{"compound": "Ge2PbC3", "space_group": "P3m1", "system": "neutral Pb-on-Ge antisite (site 2 of 2), 24-atom cell", "method": "r2SCAN", "average outward relaxation of the first-neighbor shell around the defect [Å]": 0.159, "max. displacement of host atoms [Å]": 0.173}